Computed values

RbK₂SbBr₆ [R3] by HSE06 → theoretical widest gap in the density of states around E_F 3.917 eV, theoretical energy of the lowest unoccupied state relative to the highest occupied state 3.917 eV